When tricarbonyl(trimethylenemethane)ruthenium adsorbed on a full inhibitor layer of imidazole (bound by imidazole → C3H3N2* + ½ H2; 4.4 per nm²) on bare Ru(0001) (1.57 nm² cell) is calculated with r²SCAN+rVV10, the closest approach of the molecule's H to any inhibitor N atom is 2.53 Å, the z-position of the precursor Ru relative to the top heavy atom of the undisturbed layer is 2.2 Å and the net Bader charge of the adsorbed molecule is -0.01 e.
When bis(ethylcyclopentadienyl)ruthenium adsorbed on a full inhibitor layer of 1,2,4-triazole (bound by triazole → C2H2N3* + ½ H2; 5.4 per nm²) on Cu(111) (clean surface) (slab cell with a surface area of 1.48 nm²) is calculated with r²SCAN+rVV10, the closest approach of the molecule's H to any inhibitor N atom is 2.55 Å, the z-position of the precursor Ru relative to the top heavy atom of the undisturbed layer is 3.6 Å and the net Bader charge of the adsorbed molecule is 0.31 e.